Simulation summary

Crystal; experimental value; Theory; D(E) averaged from about 0.2 eV below to about 0.2 eV above EF [states/eV per atom]; Mean magnitude of the group velocity on the Fermi surface [10⁵ m/s]; Hill shear modulus [GPa]; Hill Young's modulus EH [GPa]; Elastic tensor component C11 [GPa]; Elastic tensor component C12 [GPa]
face-centered cubic Au; shear modulus 28 GPa (fcc, 293 K), Young's modulus 78 GPa (fcc), C11 186 GPa (fcc), C12 157 GPa (fcc); PBE; 0.290; 13.31; 18.84; 54.10; 155.1; 132.9